DFT results

Nb4AsP3 (C2, monoclinic), -1% biaxial strain in the (010) plane by GGA-PBEsol → E(ε) − E(0) 4.030 meV per atom, mean in-plane normal stress in the tension-positive convention -3.789 GPa
hexagonal Gd2O3 (P-3m1), -3% uniaxial strain along [11-20] by MACE-MPA-0+D3(BJ) (machine-learned potential) → E(ε) − E(0) 3.099 meV per atom, axial stress under uniaxial loading (tensile positive) -2.276 GPa
GaPSe4 (I-4), -1.2% biaxial strain in the (001) plane by RPBE → E(ε) − E(0) 0.560 meV per atom, mean in-plane normal stress in the tension-positive convention -0.192 GPa
WMoCuAl5 (P4/mmm, tetragonal), -1.6% biaxial strain in the (001) plane by PW91 → E(ε) − E(0) 8.945 meV per atom, mean in-plane normal stress in the tension-positive convention -6.255 GPa
Sn7Si5 (P3m1), -3% biaxial strain in the (0001) plane by GGA-PBEsol (remark: doubtful) → E(ε) − E(0) 17.17 meV per atom
InGa2Al3N6 (Cm, monoclinic), +1% uniaxial strain along [001], other dimensions held by PET-OMAD-S (machine-learned potential) → E(ε) − E(0) 1.188 meV per atom, axial stress under uniaxial loading (tensile positive) 3.311 GPa
B1 InSb, +1.5% biaxial strain in the (001) plane by GGA-PBEsol (remark: doubtful) → E(ε) − E(0) 4.515 meV per atom
wurtzite ZnO (P63mc), -1% uniaxial strain along [11-20] by Tersoff (force field) → E(ε) − E(0) 0.606 meV per atom, axial stress under uniaxial loading (tensile positive) -1.720 GPa